Cd$_3$ZnSe$_3$Te (#6) (-2.4% biaxial strain parallel to (010), zero out-of-plane strain) was studied in HSE06, where its mean distance to the nearest neighbour equals 2.549 Å, its shortest distance from Cd to its first shell of neighbours equals 2.615 Å and its longest distance from Cd to its first shell of neighbours equals 2.782 Å.
Zn$_5$SSe$_4$ (#82) was studied in r²SCAN, where its lowest optical phonon at the zone centre (negative if imaginary) equals 79.83 cm⁻¹, its mean lattice thermal conductivity at 300 K equals 15.98 W/(m K), its lattice thermal conductivity across the c axis at 300 K equals 16.09 W/(m K), its lattice thermal conductivity along the c axis at 300 K equals 15.75 W/(m K) and its mean lattice thermal conductivity at 300 K with a single isotope of each element equals 16.63 W/(m K).
Within PET-OMat-S (machine-learned potential), In$_2$Se (#12) (in the In$_2$Te lattice) (remark: doubtful: it relaxed to a cell whose proportions differ from the given one's by over 8%) is found to have a lowest optical phonon at the zone centre (negative if imaginary) of 22.66 cm⁻¹.
Pd2InGa (P4/mmm) was studied in r²SCAN, where its volume equals 16.0 Å³/atom.